DFT (r2SCAN) gives CaHg2Tl [P4/mmm] a volume of 26.0 Å³ per atom. DFT (r2SCAN) gives Ba2Os2Ir2B [Imm2] a theoretical band gap of 0.00 eV. HSEsol predicts that TlCdF3 (thallium cadmium trifluoride) [Pm-3m] has a theoretical band gap of 5.32 eV. hybrid DFT (HSE06) predicts that NaFe2O2N [P21] has a volume of 12.9 Å³ per atom. DFT (r2SCAN) predicts that Be3B11C2 [Cm] has a volume of 7.2 Å³ per atom. vdW-DF3-opt2 gives BiTeI (bismuth tellurium iodide) [Pnma] a density of 7.03 g/cm³ and an energy above competing phases of 34 meV/atom. Experimentally, BiTeI (P3m1) has a density of 6.91 g/cm³. DFT (PBE) gives Ca5Sn [I4/mcm] a net magnetic moment of 0.00 μB per atom. DFT (r2SCAN) predicts that Li3Ti2O5 [C2/m] has a volume of 8.8 Å³ per atom. DFT (PBE) predicts that ThInSn [I41/amd] has a density of 9.22 g/cm³, an energy above competing phases of 19 meV/atom, a cohesive energy of 4.37 eV/atom and a states at Fermi level of 0.74 per eV per atom. r2SCAN+rVV10 predicts that RbGeH3 [P21/m] has a volume of 18.1 Å³ per atom. optB86b-vdW predicts that BF3 (boron(III) fluoride) [Cmcm] has a formation energy of -2.86 eV per atom. hybrid DFT (HSE06) gives FeSc4Al3O12 [P-6m2] a density of 4.00 g/cm³. r2SCAN+rVV10 gives W3AsTe5 [R-3m] a formation energy of -0.07 eV per atom. r2SCAN+U+rVV10 gives CrWCl6 [P-62m] a density of 3.82 g/cm³ and an energy above competing phases of 45 meV/atom. hybrid DFT (HSE06) predicts that AcRhTe [F-43m] has a theoretical band gap of 0.73 eV. DFT (PBE) predicts that ScSCl [Pmmn] has a density of 2.29 g/cm³, an energy above competing phases of -6 meV/atom and a cohesive energy of 4.92 eV/atom. r2SCAN+U predicts that MnO (manganous oxide) [P21/c] has a formation energy of -1.93 eV per atom. When MnO (manganosite, Fm-3m) is measured, the formation enthalpy is -92 kcal/mol (298 K). r2SCAN+rVV10 predicts that Al(OH)F2·H2O [Cm] has a net magnetic moment of 0.00 μB per atom. r2SCAN+rVV10 predicts that Al2O2ClF [P21] has a net magnetic moment of 0.00 μB per atom. r2SCAN, on the structure from r2SCAN+rVV10, of the electrons alone gives RbTlPbO2 [P21/c] a refractive index in r2SCAN of 2.354 and a birefringence in r2SCAN of 0.354. DFT (r2SCAN) gives YCoH3 [Cmcm] a largest atomic moment of 1.09 μB, a magnetisation of 0.00 T and a lead of parallel spins over the best other order of -121.1 meV per magnetic atom. DFT (r2SCAN) gives LiAl(CN2)2 [Pnnm] a density of 2.41 g/cm³, an energy above competing phases of 15 meV/atom and a cohesive energy of 5.58 eV/atom. r2SCAN+U+rVV10 predicts that FeIrCl6 [P-31c] has a formation energy of -0.88 eV per atom. r2SCAN+rVV10 gives SrS2O7 (strontium pyrosulfate) [Pmn21] a volume of 12.1 Å³ per atom. hybrid DFT (HSE06) gives NaHF(BF4) [C2] a theoretical least direct gap of 10.00 eV. r2SCAN+U predicts that MnO2 (manganese(IV) oxide) [Cmmm] has a formation energy of -1.73 eV per atom. Measurements on MnO2 (pyrolusite, P42/mnm) find a formation enthalpy of -520 kJ/mol (298 K). DFT (r2SCAN) gives La12Ni2Pb3 [I4/mmm] a volume of 32.1 Å³ per atom. r2SCANh predicts that LiYS2 [R-3m] has a formation energy of -2.16 eV per atom. r2SCAN+U predicts that ZnVO3 [Cmcm] (remark: the magnetic order is undecided) has a largest atomic moment of 0.73 μB, a magnetisation of 0.17 T and a lead of parallel spins over the best other order of 0.0 meV per magnetic atom. DFT (r2SCAN) gives YMg2Ir3 [P-3m1] a theoretical band gap of 0.00 eV. r2SCAN+rVV10 gives ordered Cs0.5Rb0.5Au [Fm-3m] a shear modulus of 9 GPa and a Young's modulus of 23 GPa. DFT (r2SCAN) predicts that C1b MgAgAs (spin polarization neglected) has a density of 5.70 g/cm³, a cohesive energy of 2.74 eV/atom and a states at Fermi level of 0.05 per eV per atom.